Compound; Space group; Case; Theory; Remark; Result
α-quartz SiO2; P3221; Al on Si's site next to interstitial Li, charge -1, spin 1/2, about C1 symmetry, nucleus: O with 2 Si at 1.60 to 1.63 Å, 3.34 Å from the atom with the most spin; DD-PBE0 on HSE06 geometries; this charge is never the stable one; "isotropic part of the ¹⁷O hyperfine tensor -96.0 MHz; axial component of the ¹⁷O hyperfine tensor, (A∥ − A_iso)/2 -4.76 MHz; ¹⁷O quadrupole coupling constant -5.98 MHz; N↑ − N↓ in the atom's Voronoi cell 0.064 electrons"
bare monoclinic HfO2(001); -; "surface Hf atom (bonded to 6 O, and to Co of the adsorbate; 1.1 Å below the adsorbate-free surface's top heavy atom) beside intact adsorbed CoCp(CO)2, coverage 0.95 per nm²"; r²SCAN ΔSCF on r²SCAN+rVV10 geometries; "its lab check passed, but had no case like this; the surface is metastable, as it has a lower form; a bond of the surface opens; less sure for a transition metal in a compound"; Hf 4f7/2 CLS in the initial-state approximation, relative to the substrate peak -0.12 eV